First-principles data

* third transition state in the aqueous oxidation of the Si-As bond of SiH2(OH)-AsH2 (a cluster model of arsenic-doped silicon) by peracetic acid, 3 further explicit waters, etchant at 1 mol/L, multistep oxidation; at this point: Si-As breaks: ωB97M-V/SMD//B3LYP-D4 Si-As Wiberg bond order (bond to the leaving group) 0.49, intrinsic atomic orbital charge on the central Si 1.17 e, intrinsic atomic orbital charge on the leaving As 0.77 e
* second transition state in the aqueous cleavage of the Si-As bond of SiH2(OH)-AsH2 (a cluster model of arsenic-doped silicon) by F⁻, 3 further explicit waters, etchant at 1 mol/L, associative path; at this point: Si-As breaks: ωB97M-V/SMD//B3LYP-D4 Si-As Wiberg bond order (bond to the leaving group) 0.22, intrinsic atomic orbital charge on the central Si 1.37 e, intrinsic atomic orbital charge on the leaving As -0.66 e
* second transition state in the aqueous oxidation of the Si-As bond of Si(OH)3-AsH2 (a cluster model of arsenic-doped silicon) by peracetic acid, 3 further explicit waters, etchant at 1 mol/L, multistep oxidation; at this point: Si-O forms: ωB97M-V/SMD//B3LYP-D4 Si-As Wiberg bond order (bond to the leaving group) 0.65, intrinsic atomic orbital charge on the central Si 1.69 e, intrinsic atomic orbital charge on the leaving As 0.84 e, Si-O Wiberg bond order (forming bond) 0.22
* the second transition state in the aqueous cleavage of the Si-As bond of SiH2(OH)-AsH2 (a cluster model of arsenic-doped silicon) by HF, 3 further explicit waters, etchant at 1 mol/L, associative path; at this point: Si-As breaks and 2 H transfers: ωB97M-V/SMD//B3LYP-D4 Si-As Wiberg bond order (bond to the leaving group) 0.54, intrinsic atomic orbital charge on the central Si 1.25 e, intrinsic atomic orbital charge on the leaving As -0.16 e